B7N4P3 (I-4m2)
functional: r²SCAN
formation energy per atom: -0.5 eV/atom

ordered In₀.₅Ga₀.₅As (No. 123)
functional: r²SCAN
V/N: 21 A^3/atom

W3SSe5 (Cm)
functional: r²SCAN+D3(BJ)
formation energy per atom: -0.7 eV/atom

TaW2S2Se4 (P3m1), at 2 GPa
functional: r²SCAN+D3(BJ)
V/N: 20 A^3/atom

Ga3As2Sb (P-3m1)
functional: OFR2
calculated Eg: 0.0 eV

Ca2NiAu3Ga4 (P-4m2), +3.6% biaxial strain in the (100) plane, other dimensions held
functional: HSE
calculated Eg: 0.0 eV

SnPbGePAs (No. 1)
functional: HSE
calculated Eg: 0.0 eV

ordered Ir₃Sn₀.₅Ge₀.₅ (No. 125)
functional: r²SCAN
DOS within ~0.4 eV of EF: 0.620 states/eV per atom
relative energy vs. I-42m ordering: -7.596 meV atom⁻¹